DFT results

## thermal ALD of Al3Sc on Al/Sc-terminated Al3Sc(111) from Sc(N(CH3)2)3, then AlH3(N(CH3)3), doses: 10 Pa for 2 s then 100 Pa for 10 s, with 5 s purges
a mean-field microkinetic model on rev-vdW-DF2 (worse than guessing on published processes) results
remark: this model missed its lab check; growth from the precursor alone may be false; the model has no sink for the precursor's carbon, so any that stays limits growth; saturation is unsure, as dense layers rebuild the surface; no growth of Al3Sc, with solid AlN favoured; that may be false, as this functional puts deposition too far uphill; the co-reactant alone keeps depositing its own metal; not yet steady
net areal density of Al atoms added per cycle at 200 °C: 0.00 atoms/nm²
net areal density of Sc atoms added per cycle at 200 °C: 0.00 atoms/nm²

## thermal ALD of RhAl on Al/Rh-terminated RhAl(110) from Rh(C2H4)2Cp, then AlH3(N(CH3)3), doses: 10 Pa for 2 s then 100 Pa for 10 s, with 5 s purges
a mean-field microkinetic model on RPBE//rev-vdW-DF2 (worse than guessing on published processes) results
remark: this model missed its lab check; the model has no sink for the precursor's carbon, so any that stays limits growth; the cycles deposit an excess of the co-reactant's metal; the co-reactant alone keeps depositing its own metal
net areal density of Al atoms added per cycle at 200 °C: 19000 atoms/nm²
net areal density of Rh atoms added per cycle at 200 °C: 0.00 atoms/nm²
net areal density of Al atoms added per cycle at 300 °C: 1.4e+06 atoms/nm²
net areal density of Rh atoms added per cycle at 300 °C: 0.00 atoms/nm²